{"compound": "Ir3Mo7", "space_group": "#156", "method": "r2SCAN", "density of states within about 0.2 eV of the Fermi energy [states/eV per atom]": 0.869}
{"compound": "In2ScYN4", "space_group": "#10", "method": "PET-OMat-S (machine-learned potential)", "volume per atom [A^3/atom]": 13}
{"compound": "NiGe", "space_group": "#194", "method": "LDA", "enthalpy of formation [eV per atom]": -0.3}
{"compound": "Zn5CdS6", "space_group": "#156", "system": "P = 0.5 GPa", "method": "PET-OMAD-S (machine-learned potential)", "volume per atom [A^3/atom]": 20}
{"compound": "GaGd", "space_group": "#63", "system": "biaxially strained by +1% in the (001) plane", "method": "PET-OMat-S (machine-learned potential)", "energy difference ΔE with respect to the unstrained lattice [meV/atom]": 1.472, "average in-plane stress (σ_xx + σ_yy)/2 (tensile > 0) [GPa]": 0.929}
{"compound": "NiK2O2", "space_group": "#139", "method": "PW91", "remark": "without LO-TO splitting", "top zone-centre optical mode [cm-1]": 796}
{"compound": "8H-SiC", "system": "biaxially strained by +3% in the (10-10) plane", "method": "PBEsol", "direction-averaged hole mass m_h (harmonic mean) [mₑ]": 0.588, "average in-plane stress (σ_xx + σ_yy)/2 (tensile > 0) [GPa]": 14.81, "measured": "unstrained SiC (4H, P63mc): hole mass 1 m_e (density-of-states)"}
{"compound": "Al3InN4", "space_group": "Pm-3m", "system": "-3% uniaxial strain along [110]", "method": "SCAN", "CBM effective mass [mₑ]": 0.36}
{"compound": "AlScO3", "space_group": "#8", "system": "biaxially strained by -2% in the (100) plane", "method": "PBE", "theoretical E_g^dir [eV]": 4.030}
{"compound": "SnVS3Se", "space_group": "#156", "system": "sheared by +3.6% between the [11-20] and [1-100] axes", "method": "r2SCAN", "density of states within about 0.2 eV of the Fermi energy [states/eV per atom]": 0.208, "spin polarization near the Fermi level [%]": 82.46, "maximum local spin moment [μ_B]": 1.360}
{"compound": "Cs2ThF6", "space_group": "P-62m", "method": "LDA", "volume per atom [A^3/atom]": 18}
{"compound": "ordered AlP0.6Sb0.4", "space_group": "#160", "method": "PET-MAD-S 1.6 (machine-learned potential)", "volume per atom [A^3/atom]": 24}
{"compound": "Hf2Te2P", "system": "nanosheet", "method": "PBEsol", "work function [eV]": 4.9}
{"compound": "zinc-blende ZnTe", "method": "HSE06+SOC", "theoretical E_g^dir [eV]": 1.798, "measured": "band gap 2.2 eV (sphalerite)"}
{"compound": "CdZnSe2", "space_group": "R3m", "method": "LDA", "a-axis length [Å]": 4.089, "c lattice constant [Å]": 20.25, "mass per unit volume [g cm⁻³]": 5.706, "average nearest-neighbour interatomic distance [Å]": 2.464, "minimum first-shell coordination distance d_min of Cd [Å]": 2.572, "maximum first-shell Cd–neighbour separation r_max [Å]": 2.597}
{"compound": "WTa2N3", "space_group": "#174", "system": "uniaxial strain ε = -0.75% along [0001]", "method": "PBE", "volume per atom [A^3/atom]": 11}
{"compound": "Ge2Si", "space_group": "#44", "system": "P = 2 GPa", "method": "PBEsol", "volume per atom [A^3/atom]": 21}
{"compound": "ordered In2S1.5Te1.5", "space_group": "#12", "system": "P = 3 GPa", "method": "PBE+D3(BJ)", "volume per atom [A^3/atom]": 25}
{"compound": "AlCuAs2P2", "space_group": "#5", "method": "PBEsol", "minimum first-shell coordination distance d_min of As [Å]": 2.334, "maximum first-shell As–neighbour separation r_max [Å]": 2.550}
{"compound": "H2SnMoO6", "space_group": "R-3", "method": "RPBE", "theoretical E_g^dir [eV]": 1.915}
{"compound": "TiZrBa2O6", "space_group": "#123", "system": "uniaxial strain ε = -1.5% along [001]", "method": "PBE", "volume per atom [A^3/atom]": 14}
{"compound": "ScGeSbTe4", "space_group": "#119", "system": "+1.5% biaxial (001) strain at constant perpendicular cell length", "method": "PBE", "average in-plane stress (σ_xx + σ_yy)/2 (tensile > 0) [GPa]": 1.817}
{"compound": "VBaSe3", "space_group": "#194", "system": "spin-restricted", "method": "optB88-vdW", "remark": "doubtful: it includes the strain energy of another functional's geometry", "relative energy vs. FM start [meV per V atom]": 91.04}
{"compound": "Hf2LaNaO6", "space_group": "#123", "method": "WC", "theoretical E_g^dir [eV]": 3.770}